First-principles data

| Formula | System | Method | Remark | Result |
|---|---|---|---|---|
| a bilayer of ZrSSe (S-Zr-Se from the bottom) on GaSe in AbbA CbA stacking | sites lettered from the bottom, anions in capitals, strained to a common lattice | DFT-LDA | not checked against measurements | valence band maximum relative to the vacuum above -6.005 eV; conduction band minimum relative to the vacuum above -5.486 eV |
| monolayer GaSe on a polar monolayer of α-In2Se3-type Al2Se3 | 1×1 on 1×1 cells, the polar layer strained to fit, the polar layer's dipole away from GaSe, which lies on its sixfold side | rev-vdW-DF2 with spin-orbit coupling | not checked against measurements | valence band maximum relative to the vacuum above (at 0.21 of the way from Γ to K) -5.865 eV; share of the valence band maximum on layer 1 from the bottom 11 %; share of the valence band maximum on layer 2 from the bottom 89 %; conduction band minimum relative to the vacuum above (at M) -4.977 eV; share of the conduction band minimum on layer 1 from the bottom 97 %; share of the conduction band minimum on layer 2 from the bottom 3 % |
| MoS2 6-layer stack, stacking order AbA CaC AbA CaC AbA BcB (bottom to top) | sites lettered from the bottom, anions in capitals | optB86b-vdW | not checked against measurements | valence band maximum relative to the vacuum above -5.567 eV; conduction band minimum relative to the vacuum above -4.612 eV |
| parallel bilayer of GaSe-type AlS on PtS2 in AbC AbbA stacking | sites lettered from the bottom, anions in capitals, strained to a common lattice | r2SCAN+rVV10 | not checked against measurements | valence band maximum relative to the vacuum above (at 0.27 of the way from Γ to K) -6.123 eV; share of the valence band maximum on layer 1 from the bottom 58 %; share of the valence band maximum on layer 2 from the bottom 42 %; conduction band minimum relative to the vacuum above (at 0.46 of the way from Γ to M) -4.408 eV; share of the conduction band minimum on layer 1 from the bottom 98 %; share of the conduction band minimum on layer 2 from the bottom 2 % |